Simulation summary

crystal	case	functional	remark	result
vacuum-separated ZrO2 (101) slab containing 6 cation planes and constructed from the non-centrosymmetric orthorhombic structure (space group Pca2_1)	c as the polar axis, 1×2 slab, 1 O²⁻ removed from the negative side and placed on the positive side in each 74 Å² cell	one-shot HSE06 on r2SCAN+rVV10 orbitals and geometries	this method missed its lab check; the k-mesh can miss a band edge	bulk-referenced ionization potential of the positively polarized surface 7.60 eV; IE from the bulk valence band edge (P⁻ face) 7.31 eV
slab model of the monoclinic Hf0.5Zr0.5O2 (001) surface (P21/c, free-standing, 6 cation layers)	ordering: alternating Hf/Zr planes, surface substitution: O → 2 F, substitutions per face per cell: 2, cell area: 27 Å²	r2SCAN+rVV10	the same calculation in HSE06 missed its lab check; the k-mesh can miss a band edge	average bulk-referenced IP of the two surfaces 9.42 eV